Simulation summary

## OH-terminated m-HfO2(001) (7.6 bridging OH nm⁻²), N atom (in C6H18N3Sn; bonded to 2 C and Sn; one of 2 alike) of the adsorbed product of the step O-H* + Sn(NMe2)4 → O-Sn(NMe2)3* + HNMe2, adsorption density 0.95 nm⁻²
r²SCAN ΔSCF on r²SCAN+rVV10 geometries results
remark: its lab check passed, but had no case like this; the product may have lower forms
binding energy Eb of the nitrogen 1s level with respect to the vacuum level of the surface without adsorbates (calibrated to one measured line): 402.39 eV

## amorphous Si3N4 with 4.3 NH2 and 4.3 NH per nm², N atom (bonded to 2 C and Mo; 3.1 Å above the adsorbate-free surface's top heavy atom; one of 2 alike) of intact adsorbed Mo(NMe2)4, coverage 0.86 per nm²
r²SCAN ΔSCF on r²SCAN+rVV10 geometries results
remark: its lab check passed, but had no case like this; one small patch, and a learned potential made the glass; the surface is metastable, as it has a lower form; partly dissociated, with a bond stretched by over 18%; a bond of the surface opens
binding energy Eb of the nitrogen 1s level with respect to the vacuum level of the surface without adsorbates (calibrated to one measured line): 402.99 eV
N 1s binding energy shift relative to the substrate peak: 1.97 eV
initial-state contribution to the N 1s core-level shift relative to the substrate peak: 2.13 eV
relaxation contribution to the N 1s chemical shift with respect to the substrate peak: -0.16 eV

## bare (10-10) face of AlN, surface N atom (bonded to 3 Al, and to C of the adsorbate; level with the adsorbate-free surface's top heavy atom) beside intact adsorbed HCOOH, adsorption density 1.08 nm⁻²
PBEsol ΔSCF on r²SCAN+rVV10 geometries results
remark: its lab check passed, but had no case like this; at best metastable, as a reacted form is lower
binding energy Eb of the nitrogen 1s level with respect to the vacuum level of the surface without adsorbates (calibrated to one measured line): 401.85 eV
N 1s binding energy shift relative to the substrate peak: 0.49 eV

## α-cristobalite SiO2(101) with 4.9 single silanols per nm², N atom (in C10H18HfNO; bonded to 2 C and Hf) of the adsorbed product of the step O-Hf(C5H5)(NMe2)2* + iPrOH → O-Hf(C5H5)(NMe2)(OiPr)* + HNMe2 (earlier: HfCp(NMe2)3 binds at O-H and loses NMe2 as HNMe2), coverage 0.61 per nm²
PBEsol ΔSCF on r²SCAN+rVV10 geometries results
remark: its lab check passed, but had no case like this; the product may have lower forms
binding energy Eb of the nitrogen 1s level with respect to the vacuum level of the surface without adsorbates (calibrated to one measured line): 403.34 eV

## pristine iridium (111) substrate, N atom (bonded to 2 H, and to 2 Ir of the surface) of intact adsorbed NH2, adsorption density 0.98 nm⁻²
PBEsol ΔSCF on r²SCAN+rVV10 geometries results
nitrogen 1s electron binding energy below the Fermi level after calibration against a single experimental peak: 398.56 eV

## pristine CoSi2(111) terminated by a complete Si–Co–Si triple layer, N atom (in C3H10AlN; bonded to 3 C and Al) of reacted AlH3(NMe3) (split into C3H11AlN (on Co and Si) and H (on Co)), adsorption density 0.91 nm⁻²
PBEsol ΔSCF on r²SCAN+rVV10 geometries results
remark: its lab check passed, but had no case like this; other products may be lower; the hole is probably overscreened in this small cell
nitrogen 1s electron binding energy below the Fermi level after calibration against a single experimental peak: 401.47 eV

## bare C54-TiSi2(001), N atom (bonded to 2 H and C, and to Ti of the surface) of intact adsorbed aniline, coverage 0.64 per nm²
RPBE ΔSCF on r²SCAN+rVV10 geometries results
remark: its lab check passed, but had no case like this; the thin slab distorts; the surface is metastable, as it has a lower form; a bond of the surface opens
nitrogen 1s electron binding energy below the Fermi level after calibration against a single experimental peak: 400.85 eV

## pristine copper (111) substrate, N atom (bonded to 2 H and C, and to Cu of the surface; one of 2 alike) of intact adsorbed ethylenediamine, adsorption density 1.14 nm⁻²
r²SCAN ΔSCF on r²SCAN+rVV10 geometries results
remark: its lab check passed, but had no case like this
nitrogen 1s electron binding energy below the Fermi level after calibration against a single experimental peak: 399.94 eV

## a-InGaZnO4 (6.9 OH/nm²), N atom (in H8NSi3; bonded to 3 Si) of reacted trisilylamine (split into H8NSi3 (on O) and H (on Ga)), adsorption density 0.86 nm⁻²
HSE06 ΔSCF on r²SCAN+rVV10 geometries results
remark: its lab check passed, but had no case like this; one small patch, and a learned potential made the glass; the surface is metastable, as it has a lower form; other products may be lower
binding energy Eb of the nitrogen 1s level with respect to the vacuum level of the surface without adsorbates (calibrated to one measured line): 402.69 eV

## Si(100)-(2×1) with every dimer capped by one OH and one H, the OH groups aligned on one side of the row, N atom (in C5H9N2, which has no bond to the surface; bonded to 3 C; one of 2 alike) of reacted 1,3-dimethylimidazol-2-ylidene (turned into C5H9N2 (with H from the slab, with no bond to the surface)), adsorption density 0.85 nm⁻²
HSE06 ΔSCF on r²SCAN+rVV10 geometries results
remark: other products may be lower; less sure, as electrons probably drifted into a level that the hole pulls down
binding energy Eb of the nitrogen 1s level with respect to the vacuum level of the surface without adsorbates (calibrated to one measured line): 406.89 eV

## GaN(10-10) surface with every topmost Ga capped by one NH2 and every topmost N by one H, surface N atom (bonded to 4 Ga; 2.7 Å below the surface's top heavy atom; one of 6 alike)
r²SCAN ΔSCF on r²SCAN+rVV10 geometries results
remark: its lab check passed, but had no case like this
EB(N 1s) (E_vac = 0, calibrated to one experimental line): 401.12 eV
N 1s binding energy shift relative to the substrate peak: 0.05 eV
initial-state contribution to the N 1s core-level shift relative to the substrate peak: -0.08 eV
relaxation contribution to the N 1s chemical shift with respect to the substrate peak: 0.13 eV

## pristine ruthenium (0001) substrate, N atom (bonded to 2 H and C, and to Ru of the surface) of intact adsorbed aniline, adsorption density 0.99 nm⁻²
r²SCAN ΔSCF on r²SCAN+rVV10 geometries results
remark: its lab check passed, but had no case like this
nitrogen 1s electron binding energy below the Fermi level after calibration against a single experimental peak: 400.55 eV

## metal-insulator-metal stack (amorphous HfO2, TiN(001) electrodes), N atom (bonded to 6 Ti at 1.97 to 2.46 Å; 2.1 Å from the defect's centre; 4.0 Å into the electrode from the electrode's outer plane) at interstitial O (3.2 Å into the electrode from the electrode's outer plane) in a stack
LAK ΔSCF on r²SCAN geometries results
remark: atoms' shifts narrowly missed their lab check; one small model of the interface; the stack has a lower, rebuilt form
N 1s CEBE (zero at EF, scale calibrated to one measured line): 396.25 eV
ΔEB(N 1s) relative to the electrode-interior average without the defect: -0.81 eV

## pristine aluminum (111) substrate, N atom (bonded to 2 C and Si, and to Al of the surface) of intact adsorbed SiMe3(NMe2), adsorption density 0.91 nm⁻²
PBEsol ΔSCF on r²SCAN+rVV10 geometries results
remark: its lab check passed, but had no case like this; the hole is probably overscreened in this small cell
nitrogen 1s electron binding energy below the Fermi level after calibration against a single experimental peak: 400.19 eV

## amorphous SiO2 between TaN(001) electrodes with 4.0 more O per nm², mean line of the regular N atoms inside the electrode in a stack
r²SCAN ΔSCF results
remark: one small model of the interface
N 1s CEBE (zero at EF, scale calibrated to one measured line): 398.04 eV

## gaseous (cyclopentadienyl)tris(dimethylamido)titanium (TiCp(NMe2)3), N atom (bonded to 2 C and Ti; one of 3 alike), isolated molecule
RPBE ΔSCF on r²SCAN+rVV10 geometries results
EB(N 1s) (E_vac = 0, calibrated to one experimental line): 402.77 eV
ΔBE(N 1s) vs. gas-phase NH3 (reference N bonded to 3 H): -2.75 eV

## gaseous 2-dimethylaminoethanol (Hdmae), N atom (bonded to 3 C), molecule in isolation
r²SCAN ΔSCF on r²SCAN+rVV10 geometries results
EB(N 1s) (E_vac = 0, calibrated to one experimental line): 405.00 eV
ΔBE(N 1s) vs. gas-phase NH3 (reference N bonded to 3 H): -0.52 eV
initial-state term of ΔEB(N 1s) relative to N attached to 3 H in NH3 gas: 0.89 eV
N 1s final-state shift (screening part only) vs. N bonded to 3 H in NH3(g): -1.41 eV

## amorphous Al2O3 surface at a coverage of 7.2 F atoms per nm², N atom (bonded to H and 2 C, and to Al of the surface) of intact adsorbed HNMe2, adsorption density 0.90 nm⁻²
r²SCAN ΔSCF on r²SCAN+rVV10 geometries results
remark: its lab check passed, but had no case like this; one small patch, and a learned potential made the glass; the surface is metastable, as it has a lower form
binding energy Eb of the nitrogen 1s level with respect to the vacuum level of the surface without adsorbates (calibrated to one measured line): 407.23 eV

## pristine rhodium (111) substrate, N atom (bonded to 2 C and Zr, and to Rh of the surface; one of 3 alike) of intact adsorbed Zr(NMe2)4, adsorption density 1.01 nm⁻²
RPBE ΔSCF on r²SCAN+rVV10 geometries results
remark: its lab check passed, but had no case like this
nitrogen 1s electron binding energy below the Fermi level after calibration against a single experimental peak: 398.50 eV

## Mo(110), with half a layer of O in threefold hollows (2×1), N atom (in N2; bonded to N, and to Mo of the surface) of reacted N2O (split into N2 (on Mo) and O (on Mo)), coverage 0.89 per nm²
r²SCAN ΔSCF on r²SCAN+rVV10 geometries results
remark: other products may be lower
nitrogen 1s electron binding energy below the Fermi level after calibration against a single experimental peak: 400.26 eV

## W(110)/m-HfO2(010)/W(110) stack with 5.6 extra O atoms per nm², added N atom (bonded to 2 W at 2.03 to 2.14 Å and 2 Hf at 2.13 to 2.15 Å; 1.7 Å into the monoclinic HfO2(010) from the electrode's outer plane) at N on O's site (1.7 Å into the monoclinic HfO2(010) from the electrode's outer plane) in a stack
LAK ΔSCF on r²SCAN geometries results
remark: atoms' shifts narrowly missed their lab check; one small model of the interface; the oxide's binding energies are probably too high
N 1s CEBE (zero at EF, scale calibrated to one measured line): 396.38 eV

## bare TiN(100), surface N atom (bonded to 5 Ti, and to Si of the adsorbate; 0.2 Å above the adsorbate-free surface's top heavy atom) beside intact adsorbed SiHCl3, coverage 0.86 per nm²
PBEsol ΔSCF on r²SCAN+rVV10 geometries results
remark: its lab check passed, but had no case like this; at best metastable, as a reacted form is lower
nitrogen 1s electron binding energy below the Fermi level after calibration against a single experimental peak: 397.79 eV
N 1s binding energy shift relative to the substrate peak: 0.36 eV

## gaseous tris(dimethylamido)bismuth (Bi(NMe2)3), N atom (bonded to 2 C and Bi; one of 3 alike), molecule in isolation
HSE06 ΔSCF on r²SCAN+rVV10 geometries results
remark: its lab check passed, but lacked some of these elements
EB(N 1s) (E_vac = 0, calibrated to one experimental line): 403.05 eV
ΔBE(N 1s) vs. gas-phase NH3 (reference N bonded to 3 H): -2.47 eV

## gaseous bis(N,N'-diisopropylacetamidinato)magnesium (Mg(iPr-amd)2), N atom (bonded to 2 C and Mg; one of 4 alike), molecule in isolation
HSE06 ΔSCF on r²SCAN+rVV10 geometries results
remark: its lab check passed, but lacked some of these elements
EB(N 1s) (E_vac = 0, calibrated to one experimental line): 402.60 eV
ΔBE(N 1s) vs. gas-phase NH3 (reference N bonded to 3 H): -2.92 eV

## pristine tungsten (110) substrate, N atom (bonded to 3 C, and to W of the surface; one of 2 alike) of intact adsorbed 1,3-dimethylimidazol-2-ylidene, adsorption density 0.88 nm⁻²
RPBE ΔSCF on r²SCAN+rVV10 geometries results
remark: its lab check passed, but had no case like this
nitrogen 1s electron binding energy below the Fermi level after calibration against a single experimental peak: 400.20 eV